Compound & Functional & Result \\
\hline
CuAl2(110) (I4/mcm) deposited on BaAgSb(11-20) (P63/mmc), coincidence cell 3 & r2SCAN+rVV10 & minimum atom–atom distance between film and substrate 2.55 Å; interfacial dipole 1.03 eV \\
Rh(111) on WO3(−101) (monoclinic tungsten trioxide structure) & r2SCAN+rVV10 with HSE06 band edges & electron Schottky barrier 0.0642 eV \\